Simulation summary

PaO₂Cl (P3̄m1, trigonal)
functional: r2SCAN
density: 7.38 g/cm³
energy above competing phases: -12 meV/atom
cohesive energy: 6.69 eV/atom

RaTiS₃ (Cmc2₁, orthorhombic)
functional: r²SCAN+rVV10
volume: 23.8 Å³ per atom

Pd₂AgZn (P4/mmm, tetragonal)
functional: r2SCAN
bulk modulus: 146 GPa

Pt₃Bi₂S₂ (I2₁3, cubic)
functional: r2SCAN
calculated band gap: 0.00 eV

YbAuBi (P6₃mc, hexagonal)
functional: HSE06
calculated band gap: 0.00 eV

CsNiO₂ (Cmcm, orthorhombic)
functional: r2SCAN
density: 4.39 g/cm³
energy above competing phases: -3 meV/atom
cohesive energy: 4.05 eV/atom
states at Fermi level: 0.26 per eV per atom

Rb₂CrF₅ (P4/mmm, tetragonal)
functional: r²SCAN+U
formation energy: -3.12 eV per atom

LiCoMoCl₆ (Pnn2, orthorhombic)
functional: r²SCAN+rVV10
density: 3.24 g/cm³
energy above competing phases: 41 meV/atom
cohesive energy: 3.63 eV/atom

MnNiSn (F4̄3m, cubic), compare: mixture
functional: PBE
volume in PBE: 17.06 Å³ per atom
formation energy in PBE: -0.049 eV per atom
largest moment on an atom in PBE: 3.38 μB

Mn₂TlAsTe (P4/mmm, tetragonal)
functional: r2SCAN
volume: 26.2 Å³ per atom

K2Si4S9 (P1)
functional: r2SCAN
volume: 23.5 Å³ per atom

Na₂Fe₃O₅ (P1, triclinic)
functional: r²SCAN+U
formation energy: -1.71 eV per atom